First-principles data

Calculations on an O atom (in ClMoO2; bonded to Mo, and to Ni of the surface; one of 2 alike) of the adsorbed product of the step MoO2Cl2 → MoO2Cl* + Cl* on bare Ni(111) (coverage 1.20 per nm²) with PBEsol ΔSCF on r²SCAN+rVV10 geometries (remark: its lab check passed, but had no case like this; the product may have lower forms) yield an O 1s core-level binding energy relative to E_F (calibrated against one experimental peak) of 530.20 eV.
With r²SCAN, we obtain for a Ga atom (bonded to 4 O; 2.88 Å from the defect) at interstitial H (charge +1; as a hydroxyl; nearest metals Zn at 2.3 Å, Zn at 2.4 Å, Ga at 2.5 Å, Zn at 2.6 Å and Ga at 2.7 Å) in a-InGaZnO (In:Ga:Zn = 1:3:6) (remark: such values missed their lab check; a learned potential made the glass) a ⁷¹Ga quadrupole coupling C_Q (eQV_zz/h) of 11.1 MHz and an electric field gradient asymmetry parameter of 0.57.
Calculations on a defect pair of N substituting for O and Hf substituting for Zr in monoclinic zirconium dioxide [P2_1/c] (charge 0, spin 1/2, on the O site with 3 Zr at a mean 2.09 Å, about C1 symmetry, nucleus: Zr with 6 O at 2.07 to 2.28 Å and 1 N at 2.12 Å, 2.12 Å from the atom with the most spin) with r²SCAN on HSE06 geometries (remark: this charge is never the stable one; the isotropic part lacks core polarization; in a test radical the isotropic part was over 25% off the all-electron value) yield a ⁹¹Zr anisotropic hyperfine coupling constant b (A∥ = a + 2b) of -1.75 MHz.
Calculations on an O atom (bonded to 3 Ga; 3.36 Å from the defect) at an O vacancy holding two H (charge 0; as two H on metals; the missing O was bonded to 3 Ga; nearest metals Ga at 1.7 Å, Ga at 1.9 Å, Ga at 2.3 Å, Ga at 3.3 Å and Ga at 3.4 Å) in amorphous Ga-Zn oxide (Ga:Zn = 5:1) with r²SCAN (remark: not checked against measurements; a learned potential made the glass; with the core hole its sign may differ) yield an O 1s XPS binding energy shift (initial-state approximation) referenced to the mean of all O sites in the defect-free film of 0.28 eV and an initial-state ΔBE(O 1s) vs. the same atom without the defect of 0.00 eV.
Calculations on H3PO4 attack on a Si(OH)2F-OSi(OH)3 cluster representing SiO2 with Si–O bond rupture in aqueous medium (4 further explicit waters, etchant at 1 mol/L, associative path) with LC-ωPBE-D3(BJ)/SMD//B3LYP-D4 (remark: this method missed its lab check) yield an effective activation Gibbs energy at 25 °C (maximum rise above the lowest preceding minimum, reactants included) of 58.9 kJ/mol and a log10 of the reaction rate per bond in 1/s from the Eyring equation at 25 °C with 1 M etchant of 2.5.
With HSE06, we obtain for N vacancy close to the GaN(0001)/HfO2 interface (1.5 Å into the GaN from interface 1, the Ga face, (0001), of GaN against HfO2, at a site bonded to 4 Ga) (remark: one site in one model; the defect moves or rebonds away from this site) a net magnetic moment (spin only) in charge state +2 of 1 μ_B, a d_min(Ga–Ga) across the vacancy, q = +2 of 3.27 angstrom and a largest atomic Hirshfeld spin population, on Ga, charge state +2 of 0.39 μ_B.
With ωB97M-V/SMD//B3LYP-D4, we obtain for germanium Ge-Ge bond oxidation (aqueous, oxidizer H2SO5, cluster model GeH(OH)2-GeH3) (3 further explicit waters, etchant at 1 mol/L, its parts already together, multistep oxidation) (remark: this method missed its lab check; B3LYP-D4 and ωB97M-V disagree, so the saddle may be misplaced; probably too high, as this functional overestimates saddles with a long O-O bond; ωB97M-V's barriers for Ge and SiGe are far above those from measured etch rates) an effective activation Gibbs energy at 25 °C (maximum rise above the lowest preceding minimum, reactants included) of 98.9 kJ/mol and a lg(k/s⁻¹) per bond from Eyring theory at 25 °C and c(preassociated etchant) = 1 mol/L of -4.5.
Calculations on the reaction CoCp(CO)2* → CoCp(CO)* + CO* on Co/Si-terminated CoSi(100) precovered with 5.1 CH3 per nm² (1.56 nm² cell) with RPBE//rev-vdW-DF2 yield a transition-state energy referenced to the vapor-phase reactant of 1.42 eV and a coverage-induced shift of the transition-state energy from its clean-surface value, both relative to the gas phase of 1.68 eV.
Calculations on an O atom (bonded to 3 In; 2.61 Å from the defect) at interstitial H (charge +1; as a hydroxyl; nearest metals In at 2.6 Å, In at 2.6 Å, In at 2.6 Å, In at 2.7 Å and In at 2.8 Å) in amorphous-phase In2O3 with HSE06 on r²SCAN geometries (remark: such values missed their lab check; a learned potential made the glass) yield a NQCC C_Q for ¹⁷O of 4.07 MHz.
Calculations on an O atom (bonded to 1 In, 1 Ga and 2 Zn; 2.75 Å from the defect) at an O vacancy holding one H (charge -1; as H on metal; the missing O was bonded to 2 In and 2 Zn; nearest metals Zn at 1.9 Å, In at 2.1 Å, Zn at 2.7 Å, In at 3.0 Å and Ga at 3.2 Å) in amorphous In-Ga-Zn oxide (In:Ga:Zn = 1:1:2) with LAK on r²SCAN geometries (remark: such values missed their lab check; a learned potential made the glass; metals trap two of the electrons, and in HSE06 such forms are almost never as stable as charge +1) yield a NQCC C_Q for ¹⁷O of -1.15 MHz.
With rev-vdW-DF2, we obtain for the elementary step CuI* → Cu* + I* on the Al-terminated θ-CuAl2(001) surface pre-covered with 3.4 CH3CH(CH2)CH3 per nm² (1.46 nm² cell) (remark: this method puts whole depositions too far uphill; the surface itself rearranges) an energy of reaction with all species adsorbed separately of -0.37 eV.
Calculations on gaseous IrI4 (name: iridium tetraiodide) with binary-encounter-Bethe (BEB) theory on G0W0 levels//ωB97X-D3(BJ) (remark: not checked against measurements) yield a total electron ionization cross section at 70 eV of 28.5 Å², a total electron ionization cross section at 100 eV of 26.2 Å², a total electron ionization cross section at 200 eV of 19.3 Å², a total electron ionization cross section at 500 eV of 10.7 Å² and a total electron ionization cross section at 1000 eV of 6.35 Å².
With HSE06-D3//r²SCAN+rVV10, we obtain for CHF3 on chlorine-terminated monoclinic HfO2(-111) with terminal and bridging Cl densities of 2.3 and 6.9 per nm² (coverage 0.76 per nm², intact) (remark: not checked against measurements) an adsorption energy, negative when adsorption is favourable of -0.23 eV.
Calculations on the recoil ejection of TiO4 from the surface of initially clean TiN(100) with 8.4 O atoms added per nm² (kick along the outward normal to the group TiO4 as a whole with ligands that it shared with its neighbours, which has 1 Ti-N and 4 O-Ti bonds to the surface and whose Ti lies 0.25 Å below the highest atom, 0.71 nm² cell at 0 K, one trajectory after a recoil of 29.64 eV) with r²SCAN molecular dynamics yield a potential energy gained by the system at time 7.59 fs of 5.39 eV, a potential energy gained by the system at time 16.56 fs of 10.79 eV, a potential energy gained by the system at time 26.88 fs of 13.53 eV, a potential energy gained by the system at time 39.61 fs of 17.87 eV, a potential energy gained by the system at time 58.99 fs of 22.26 eV and a potential energy gained by the system at time 81.07 fs of 23.61 eV.
Calculations on F-43m AlP containing 7.6×10²⁰ cm⁻³ of Sn_Al defects (3.12% of Al sites) (periodic array of neutral dopants, at the undoped r2SCAN lattice, no spin-orbit coupling) with TASK on r²SCAN geometries (remark: not checked against measurements) yield a Fermi velocity relative to that of the undoped band, corrected for supercell zone folding of 0.88, an unfolded spectral weight at the Fermi level of 82 %, a fraction of the band's weight on tin at the Fermi surface of 12 % and a Fermi-surface band character from the original atom on the dopant site, before substitution of 1.5 %.
With harmonic transition-state theory on r²SCAN+rVV10//rev-vdW-DF2, we obtain for the reaction Ir(EtCp)(CO)2* → Ir(CO)2* + (EtCp)* on Ir(111) (remark: the same calculation in rev-vdW-DF2 missed its lab check on barriers; an adsorbate's ring lies on the surface, and has nearly left its metal) a log10 k_fwd (s⁻¹) at 200 °C of 9.0, a log10 k_fwd (s⁻¹) at 300 °C of 9.7 and a log10 k_fwd (s⁻¹) at 400 °C of 10.2.
With DD-r²SCAN, we obtain for La on Al's site next to Mg on Al's site in alpha-Al2O3 [R-3c] (in its lowest form at each charge) (remark: not checked against measurements) a lowest eigenvalue of the elastic dipole tensor in charge state -1, with the Fermi level at the VBM (positive for lattice expansion) of 19.1 eV, a median eigenvalue of P_ij for q = -1 and E_F = E_v (positive = lattice expansion) of 46.8 eV and an elastic dipole tensor, max. principal value (q = -1, E_F at VBM, > 0 for expansion) of 49.2 eV.
Calculations on two parallel MoSi2N4 layers in the registry midway between AbBcBbA BcCaCcB and AbBcBbA CaAbAaC (under a vertical pressure of 4 GPa, sites lettered from the bottom, anions in capitals) with r²SCAN+rVV10 (remark: not checked against measurements) yield an energy (enthalpy) relative to AbBcBbA BcCaCcB stacking of 25.76 meV per unit cell and a van der Waals gap (distance between facing atomic planes) of 2.807 angstrom.
Calculations on the wet-etch step in which aqueous HF cleaves the Si-H bond on silicon (modeled as the cluster SiH(SiH3)2-H) (2 further explicit waters, etchant at 1 mol/L, associative path) with LC-ωPBE-D3(BJ)/SMD//B3LYP-D4 (remark: this method missed its lab check; in ωB97M-V/SMD it lies below a neighboring minimum, so is no barrier from that side) yield a ΔG(TS2, Si–H cleavage + H transfer) vs. separated reactants at 25 °C of 114.8 kJ/mol.
Calculations on gallium-doped Hf0.5Zr0.5O2, antipolar orthorhombic phase (Pbca), 12.5% of cation sites doped, 3.12% of oxygen sites vacant as compensation (clamped to the polar phase's (111) plane at 0% biaxial strain, in its own lowest orientation, one quasi-random Hf14Zr14Ga4O62 cell) with r²SCAN+rVV10 yield an effective coordination number of O of 3.3 and a mean bond distance of O to its bonded neighbours of 2.118 angstrom.
Calculations on gaseous ZnMe(OH) (name: hydroxo(methyl)zinc) with binary-encounter-Bethe (BEB) theory on G0W0 levels//ωB97X-D3(BJ) (remark: not checked against measurements) yield a total electron ionization cross section at 12 eV of 0.207 Å², a total electron ionization cross section at 15 eV of 0.973 Å², a total electron ionization cross section at 20 eV of 2.60 Å², a total electron ionization cross section at 30 eV of 5.04 Å², a total electron ionization cross section at 50 eV of 7.32 Å² and a total electron ionization cross section at 70 eV of 8.04 Å².
With LC-ωPBE-D3(BJ)/SMD//B3LYP-D4, we obtain for the aqueous cleavage of the Si-N bond of SiF3-N(SiH3)2 (a cluster model of silicon nitride) by H3PO4 with H3O⁺ (3 further explicit waters, etchant at 1 mol/L, its parts already together, associative path) (remark: this method missed its lab check; ωB97M-V's Si-N barriers are far below those from measured etch rates) an effective activation Gibbs energy at 25 °C (maximum rise above the lowest preceding minimum, reactants included) of 40.6 kJ/mol and a lg(k/s⁻¹) per bond from Eyring theory at 25 °C and c(preassociated etchant) = 1 mol/L of 5.7.
Calculations on the Si impurity on the (111) surface of aluminum [Fm-3m] (unreconstructed, with the B step (close-packed, with a triangular microfacet), on the vicinal (332) surface with terraces 13.1 Å wide, one Si per 8.5 Å of step, with Si attached to the step as an adatom) with PBEsol yield a vertical distance above the unrelaxed step edge of -0.27 angstrom, a Δx from the unrelaxed step edge (+x towards the lower terrace) of 2.06 angstrom and a d_min(Si-Al) of 2.52 angstrom.
With HSE06, we obtain for Ti on Si's site near the interface of Si4O5N2 on Si(001) (1.5 Å into the amorphous Si4O5N2 from interface 2, at a site bonded to 1 N + 3 O) (remark: one site in one model; one charge is only metastable; this method missed its lab check) a Fermi energy relative to the Si VBM at which charge states 0 and -1 are equally stable of 1.92 eV, a CTL (0/-1) depth below the Si CBM of -0.79 eV, a trap energy E_T − E_V for the 0/-1 transition, with respect to the a-Si4O5N2 valence band of 4.18 eV and a trap depth below the conduction band of amorphous Si4O5N2, 0/-1 transition of 1.83 eV.